DFT results

[r2SCAN+D3(BJ)] ordered Hf₀.₅Zr₀.₅S₂ (P2/m), Sb-for-Hf substitution, 1 in 4: substitution energy = 5.31 eV
[PET-OMat-S (machine-learned potential)] ordered Si₁.₅Ge₀.₅C (P3m1), Bi-for-Ge substitution, 1 in 4: substitution energy = 2.44 eV